Within transition-state theory on HSE06-D3(BJ)//r2SCAN+rVV10 (no better than guessing on published processes), the initial uptake of MoCl5 after the inhibitor (dimethylamino)trimethylsilane (100 Pa; a layer with a one-molecule gap in each cell wherever it stays) on a-WO₃ (4.1 OH/nm², model of W native oxide) vs. a-SiO₂ (4.1 OH/nm²) (precursor pressure at the surface 10 Pa) (remark: r2SCAN+rVV10 missed its lab check on sticking probabilities; first steps on ideal surfaces, not a film's selectivity; one patch of a glass that a learned potential made; the limits are for a further step that takes 1 s or no time; the slab has a lower form; this approach missed its lab check on selectivity; uptake on oxidised W is rough) is found to have a lower bound on log₁₀(r_W,ox/r_SiO₂) for oxidized W at 250 °C of -1.9 and an upper limit of the common logarithm of the ratio of the uptake rate on oxidized tungsten to that on SiO₂ at 250 °C of 6.4.